Calculated properties

## Ge(100)-(2×1) with one SH and one H on each dimer, all SH on the same side of the dimer row, recoil ejection of H from the surface, kick along the outward normal to the H atom, which has 1 H-Ge bond to the surface and lies 0.89 Å below the highest atom, 1.28 nm² cell at 0 K, one trajectory after a recoil of 3.314 eV
r2SCAN molecular dynamics results
displacement of H along the outward surface normal after 2.26 fs: 0.53 angstrom
displacement of H along the outward surface normal after 5.28 fs: 1.05 angstrom
displacement of H along the outward surface normal after 9.8 fs: 1.56 angstrom
displacement of H along the outward surface normal after 16.14 fs: 2.05 angstrom

## HCl-modified H:Si0.5Ge0.5(100)-(2×1) (3.3 added HCl/nm², originally one H per dimer atom), recoil ejection of H from the surface, kick along the outward normal to the H atom, which has 1 H-Ge bond to the surface and lies 2.10 Å below the highest atom, 1.22 nm² cell at 0 K, one trajectory after a recoil of 3.337 eV
r2SCAN molecular dynamics results
displacement of H along the outward surface normal after 2.26 fs: 0.53 angstrom
displacement of H along the outward surface normal after 5.26 fs: 1.05 angstrom
displacement of H along the outward surface normal after 9.77 fs: 1.56 angstrom
displacement of H along the outward surface normal after 16.15 fs: 2.05 angstrom
displacement of H along the outward surface normal after 24.37 fs: 2.52 angstrom